## hexagonal Al3 Cu1 Li1 Ni1 Y3 (P-62c)
PET-OMat-S (machine-learned potential) results
volume: 19.4 Å³ per atom

## monoclinic Hf1 Se8 Ta1 Zr2 (P2/m), S-for-Se substitution (site 3 of 4), 1 in 16
DFT-HSE06 results
remark: doubtful: it includes the strain energy of another functional's geometry
substitution energy: -0.25 eV

## wurtzite GaAs, Te-for-Ga substitution, 1 in 18
DFT (LDA) results
calculated HOMO-LUMO gap: 0.000 eV

## Gd2Ni12As7 (P-6), Y substituting for Gd (15-fold site), 1 in 4
SevenNet-0 (machine-learned potential) results
substitution energy: 0.05 eV

## cubic Al7 Au1 (Fm-3m), neutral interstitial C atom, 64-atom cell
optB88-vdW results
DOS near EF (about ±0.4 eV): 0.366 states/eV per atom

## rhombohedral Ni2 Pd1 Sc4 Zn1(10-10) (R-3m), 5.2 Å film
DFT-PBEsol results
work function: 3.42 eV

## Ag6 Ba2 La1, (10-10) surface slab, about 7 Å thick ({11-20} on the underlying hexagonal axes), with Cd for the outermost Ag
HISS results
calculated energy gap: 0.00 eV

## Hf2SnGeO8 (Pmmm)
DFT-r2SCAN results
cell length a: 3.130 angstrom
b: 6.642 angstrom
lattice parameter c: 6.749 angstrom